DFT results

## MgIn2SnO6 [R3], +0.5% uniaxial strain along [1-100]
HSE results
computed bandgap: 3.4 eV

## monoclinic PbSnCu<sub>4</sub>S<sub>6</sub> [#8]
GGA-PBEsol results
computed bandgap: 0.0 eV

## La2Al3Ga [Pmm2], on the lattice of La2Al3Si
HSE results
computed bandgap: 0.0 eV

## tetragonal GaAuBa<sub>4</sub> [#123]
HSE results
computed bandgap: 0.0 eV

## hexagonal Rh<sub>5</sub>Mg [#189], under biaxial strain of +2% in the (0001) plane
r2SCAN+D3(BJ) results
computed bandgap: 0.0 eV

## YAg2Al [P63/mmc]
HSEsol+SOC results
computed bandgap: 0.0 eV

## monoclinic PbSnGe<sub>3</sub>Si<sub>3</sub> [#6], (001)-plane biaxial strain: +1.6%, cell clamped out of plane
PBEsol0 results
computed bandgap: 0.8 eV

## rhombohedral AsAt<sub>3</sub> [#148], at 3 gigapascals
B1WC results
computed bandgap: 2.0 eV

## hexagonal ordered W<sub>0.75</sub>Mo<sub>0.25</sub>Te<sub>2</sub> [#187]
MN12-SX results
computed bandgap: 1.2 eV

## monoclinic ordered Sr<sub>0.5</sub>Ca<sub>0.5</sub>I<sub>2</sub> [#10], under biaxial strain of +1% in the (100) plane
HSE06+D3 results
computed bandgap: 4.7 eV

## orthorhombic MoCo<sub>3</sub>N<sub>4</sub> [#31]
HSE results
computed bandgap: 0.0 eV

## tetragonal Al<sub>2</sub>CS [#115], [001]–[110] shear strain: +4.5%
v2-sregTM results
computed bandgap: 0.5 eV